| Formula | Space group | System | Functional | Remark | Result | lab value |
|---|---|---|---|---|---|---|
| vanadium(IV) selenide | P-3m1, No. 164 | - | PBE+D3(BJ) | not the ground state | net magnetic moment μ 0.15 μB/atom | - |
| ordered In0.5Ga0.25Al0.25As0.5P0.5 | Pmm2, No. 25 | sheared by +1.5% between the [100] and [010] axes | HSE06@PBE | - | calculated band gap 1.62 eV | - |
| ScCr6Ge6 | P6/mmm, No. 191 | - | DFT (PBE) | - | unit-cell edge length a 5.056 Å; lattice constant c 8.276 Å | a = 5.102, c = 8.229 Å (HfFe6Ge6 type) |
| Ga3P2Sb | P3m1, No. 156 | -1% biaxial strain parallel to (0001) | DFT (PBEsol) | - | volume per atom 22.4 A^3/atom | - |
| Hf2Zr4Ni3Pt3Ge6 | P-4m2 | +2.25% shear strain between [100] and [001] | r²SCAN+SOC | - | effective mass of electrons 0.63 mₑ | - |
| TaMoSe4 | - | sheet | DFT (PBE) | - | work function 5.55 eV | - |
| zinc-blende SiGe | F-43m | - | HSEsol | - | calculated direct band gap 2.072 eV | - |
| ordered Mg0.5Hg0.5Se | Pm, No. 6 | -0.5% biaxial strain parallel to (001) | DFT-LDA | - | calculated band gap 0.48 eV | - |
| ordered Zr0.5Ti0.5N | P-6m2, No. 187 | - | DFT (PBE) | - | ΔEf -1.33 eV atom⁻¹ | - |
| InGaPAs | P-4m2 | +1.5% biaxial strain in the (001) plane | DFT (PBEsol) | - | unit-cell edge length a 4.130 Å; lattice constant c 11.40 Å; crystal density 4.960 g/cc; average nearest-neighbor distance ⟨dNN⟩ 2.481 Å; shortest Ga nearest-neighbour distance 2.419 Å; maximum distance from Ga to its first-shell neighbors 2.476 Å | - |
| wurtzite zinc monosulfide | - | wurtzite input cell | PET-OMat-S+D3(BJ) (machine-learned potential) | - | ΔEf -0.87 eV atom⁻¹ | ZnS (phase not stated): formation enthalpy -205.98 kJ/mol (298.15 K) |
| MgSnZn2O4 | P3m1 | - | r2SCAN meta-GGA | - | reciprocal of the direction-averaged inverse hole effective mass 0.955 mₑ | - |